Computed values

| Crystal | System | Functional | Remark | Quadrupole coupling C_Q of ¹¹⁵In [MHz] |
|---|---|---|---|---|
| low-density non-crystalline InGaZnO4 (mass density 5.53 g/cm³) | In atom (bonded to 5 O; 3.97 Å from the defect) at an O vacancy holding one H (charge -1; as H on metal; the missing O was bonded to 1 In and 2 Zn; nearest metals Zn at 1.2 Å, In at 1.9 Å, Zn at 2.1 Å, Ga at 3.1 Å and Zn at 3.7 Å) | HSE06 on r²SCAN geometries | such values missed their lab check, which had only other elements; a learned potential made the glass; metals trap two of the electrons, and in HSE06 such forms are almost never as stable as charge +1; includes a lasting rearrangement of the glass | -153 |
| amorphous oxide with a metal composition of In:Ga:Zn = 3:1:2 | In atom (bonded to 6 O; 2.77 Å from the defect) at interstitial H (charge -1; as a hydroxyl; nearest metals In at 2.7 Å, In at 2.8 Å, In at 2.8 Å, Ga at 2.9 Å and Zn at 3.3 Å) | HSE06 on r²SCAN geometries | such values missed their lab check, which had only other elements; a learned potential made the glass; it may ionize in a larger cell; metals trap two of the electrons, and in HSE06 such forms are almost never as stable as charge +1 | 167 |